Q: What does scalar-relativistic r2SCAN give for a pair of neutral Fe and Se atoms in vacuum (lowest-energy electronic solution found)?
A: The energy difference ΔE between the second-lowest and lowest electronic configurations found at a separation of 0.25 Å is 0.29 eV, the energy difference ΔE between the second-lowest and lowest electronic configurations found at a separation of 0.3 Å is 0.03 eV, the energy difference ΔE between the second-lowest and lowest electronic configurations found at a separation of 0.35 Å is 0.09 eV, the energy difference ΔE between the second-lowest and lowest electronic configurations found at a separation of 0.4 Å is 0.15 eV, the energy difference ΔE between the second-lowest and lowest electronic configurations found at a separation of 0.45 Å is 0.37 eV and the energy difference ΔE between the second-lowest and lowest electronic configurations found at a separation of 0.5 Å is 0.08 eV.